Simulation summary

Compound & System & Method & Remark & I_IR per cell (E ⊥ surface) [km/mol] \\
\hline
SiO₂(101) (α-cristobalite, 4.9 single silanols/nm²) & band of the bend of CH bonded to two C and Hf (mixed with the C-C stretch of CH bonded to two C and Hf; the 3rd highest in wavenumber of 5 such; 2 modes per cell) at the reacting site before the step O-Hf(C5H5)(NMe2)2* → O-HfH(C5H5)(NMe2)* + MeN=CH2 (earlier: HfCp(NMe2)3 binds at O-H and loses NMe2 as HNMe2), supercell cross-section 1.6 nm² & rev-vdW-DF2 & not checked against measurements & 13 \\
β-Si3N4(0001) with 6.0 NH2 and 6.0 NH per nm² & band of the antisymmetric Si-N stretch of N bonded to Hf and two Si (one mode per cell) at the reacting site after the step N-H* + Hf(OMe)4 → N-Hf(OMe)3* + MeOH, 1.5 nm² cell & rev-vdW-DF2 & not checked against measurements; the product may have lower forms & 46 \\
adsorbate-free Si(001)-(2x1) & band of the Si-B stretch of BH2 bonded to Si (mixed with the motion of the slab's own bonds; one mode per cell) at the reacting site after the step BH3(g) → BH2* + H* (at the two atoms of one dimer (bare Si and bare Si)), supercell cross-section 2.4 nm² & rev-vdW-DF2 & not checked against measurements; the product may have lower forms & 0.8 \\
hydroxyl-covered (0001) face of alpha-Al₂O₃ with 15.3 bridged OH groups/nm² & band of the bend of OH bonded to two Al (mixed with the rock of CH3 bonded to Si; the 2nd highest in wavenumber of 3 such; 2 modes per cell) at the reacting site after the step O-H* + SiMe3Cl → O-SiMe3* + HCl, supercell cross-section 1.4 nm² & rev-vdW-DF2 & not checked against measurements; the product may have lower forms & 28 \\